Simulation summary

| Compound | Space group | Case | measured | Theory | Remark | Result |
|---|---|---|---|---|---|---|
| Y4ZnI5 | C2/m | - | - | r2SCAN+rVV10 | - | mass per unit volume 5.29 g/cm3; formation energy with respect to competing phases -4 meV per atom; E_coh 3.84 eV/atom; DOS at the Fermi level 0.35 per eV per atom |
| SbAsSe3 | P21/c | (010) surface | - | r2SCAN | - | γ_surf 0.06 J/m² |
| Y₅Mo₂O₁₂ | No. 12 | face: (0 0 1) | - | r2SCAN, with faces that a learned potential relaxed and DFT didn't | - | energy of formation of a 5 nm nanocrystal based on surface slabs optimised with an ML potential instead of DFT -3.205 eV/atom |
| La₄Ir₂Te | No. 166 | - | - | r2SCAN+D4 | - | net magnetization 0.00 μB per atom |
| LaPd₃P₂ | No. 12 | - | - | r2SCAN | - | calculated energy band gap 0.00 eV |
| Mg₂Al₂Se₄S | No. 164 | - | - | DD-RSH-CAM with spin-orbit coupling | - | calculated DD-RSH-CAM minimum direct gap minus fundamental gap 0.00 eV |
| Zr₂NbGe₂ | No. 127 | - | - | r2SCAN+rVV10 | - | formation energy from the elements -0.86 eV/atom |
| Heusler Ni2NbGa | Fm-3m | - | - | r2SCAN+rVV10 | - | net magnetization 0.00 μB per atom |
| Sc₁₆Cu₃₂Ga₁₅As | No. 229 | - | - | PBEsol | - | net magnetization 0.00 μB per atom |
| Zr₃Si | No. 86 | single manganese impurity atom | - | r2SCAN | - | enthalpy of solution of Mn substituting for Zr 0.60 eV; Zr-site substitutional solution enthalpy of Mn at solute saturation 0.86 eV; change in supercell volume on replacing one zirconium atom with manganese -6.7 Å3; solute–vacancy binding energy of Mn substituting for Zr 0.37 eV |
| LaCo₃Si₂ | No. 74 | - | - | r2SCAN | - | formation energy from the elements -0.51 eV/atom |
| Ca₃InSn₃ | No. 2 | - | - | r2SCAN+rVV10 | - | mean specific surface energy of the Wulff polyhedron 0.67 J/m²; percentage area of the main crystallographic form in the equilibrium habit 24 %; particle flatness (Wulff model) 1.104; elongation of the equilibrium crystal shape 1.23; equilibrium morphology sphericity 0.92; ΔEf (5 nm particle) -0.501 eV/atom |
| FeAlGe | No. 107 | - | - | r2SCAN | - | average volume per atom 13.1 Å3/atom |
| SrCdAl3 | I-4m2 | (112) surface | - | r2SCAN | - | work function Φ 3.91 eV |
| Ni₈Rh₁₅TiO₃₂ | No. 8 | - | - | r2SCAN+U | - | average volume per atom 11.0 Å3/atom |
| Mn2GeO4 | Pnma | neutral O vacancy | - | r2SCAN | - | change in net spin moment caused by a single vacancy 0.00 Bohr magnetons |
| wurtzite ZnS | No. 186 | - | density 4.101 g/cm³ (2H); ZnS (β, F-43m): cohesive energy 3.17 eV per atom (298 K) | r2SCAN | - | mass per unit volume 4.13 g/cm3; formation energy with respect to competing phases -597 meV per atom; E_coh 3.19 eV/atom |
| CaInBr₃ | No. 63 | - | - | HSE06 | - | calculated energy band gap 3.75 eV |
| Ba₃GeCl₂ | No. 71 | - | - | r2SCAN+rVV10 | - | formation energy from the elements -1.82 eV/atom |
| Cs₂PbBr₆ | No. 225 | - | - | a fit to the RPA's screening (on r2SCAN's bands) | - | screening parameter 1.16 Å⁻¹ |
| (111)-oriented ScZn₂Ge surface | No. 123 | - | - | r2SCAN+rVV10 | - | γ_surf 1.45 J/m² |
| CdTiO₃ | No. 33 | - | - | r2SCAN (on a learned potential's structures, which DFT didn't relax again where its forces were small, with any size correction from that potential's own relaxations) | here with no correction for the supercell's size | Em(V_O) along the lowest-barrier path 0.37 eV |
| (001)-oriented CaIn₂S₄ surface | No. 74 | - | - | r2SCAN | - | ionization energy 6.65 eV |
| HfTi₂N₂ | No. 71 | - | - | r2SCAN, for its lowest face | - | surface energy 1.82 J/m²; workfunction ϕ 3.23 eV |
| (410)-oriented ramsdellite TiO₂ surface | No. 62 | - | TiO2 (phase not stated): ionisation energy 7.3 eV | r2SCAN+U | - | ionization energy 7.43 eV |
| Y4Ni3Zn | Pmm2 | - | - | r2SCAN | - | shear elastic modulus 22 GPa; elastic modulus (E) 60 GPa |
| FeCo₈ | No. 139 | single copper impurity atom | - | r2SCAN | - | dissolution energy of copper 0.06 eV; ΔH_sol(Cu) at saturation 0.06 eV; change in crystal volume on incorporating a single copper impurity -0.4 Å3; heat of solution at saturation minus that from the element 0.00 eV |
| SrCa₃Ti₄O₁₂ | No. 6 | - | - | r2SCAN | - | average volume per atom 11.4 Å3/atom |
| Ba2Ag3In | Cm | neutral Ba vacancy | - | r2SCAN | - | change in net spin moment caused by a single vacancy 0.00 Bohr magnetons |
| (110)-oriented Li₂Sn₂S₃ surface | No. 12 | - | - | r2SCAN+rVV10 | - | ionization energy 4.25 eV |
| Zn3Mo2O9 | P21/m | - | - | PBEsol | - | incompressibility 44 GPa |
| Ba₃SiS₅ | No. 62 | - | - | r2SCAN | - | net magnetization 0.00 μB per atom |